Calculated properties

Formula; Symmetry; Method; Remark; E_form [eV/atom]
Ti4Ni4PtGeSi2; Pm; GGA-PBE; -; -0.70
ZrTiSr2O6; P4/mmm, #123; GGA-PBEsol; -; -3.31
Al2B3As3P2; Cm; PET-MAD-S 1.6+D3(BJ) (machine-learned potential); -; -0.20
Y3Se2S; Immm; GGA-PBE; doubtful: it includes the strain energy of another functional's geometry; -1.91
Sn2Ge2CSi7; Cm, #8; GGA-PBE; -; 0.26
KIn3; Fm-3m; RPBE; -; -0.01
Si3Ge5; P-43m, #215; GGA-PBEsol; -; 0.01
AgAu2; P-3m1, #164; r²SCAN+rVV10; doubtful: it includes the strain energy of another functional's geometry; -0.05